| Compound | Symmetry | Functional | (ρλ)_max (worst transport axis) [×10⁻¹⁶ Ω m²] |
|---|---|---|---|
| Sc3PdGa5 | P-62m | DFT-r2SCAN | 41.3 |
| Sc5TiAs6 | C2/m | DFT-r2SCAN | 30.9 |
| Td-NbIrTe4 | Pmn21 | r2SCAN+rVV10 | 323 |
| Hf3PdAu2Al3 | P-62m, no. 189 | DFT-r2SCAN | 34.8 |
| LaVSn | P4/nmm, no. 129 | DFT-r2SCAN | 110 |
| Y3IrO | Cmcm, no. 63 | DFT-r2SCAN | 72.4 |
| Hg2GeSe | Pmn21 | r2SCAN+rVV10 | 47.0 |
| BiCoSe | Pmn21, no. 31 | DFT-r2SCAN | 152 |